With r2SCAN+rVV10, we obtain for ordered Mg0.125Hg0.5Zn0.375S in #81 a shear modulus of 21 GPa and a Young modulus of 57 GPa.

Calculations on Ge2C in #65 with r2SCAN meta-GGA yield an E_f of 0.05 eV/atom.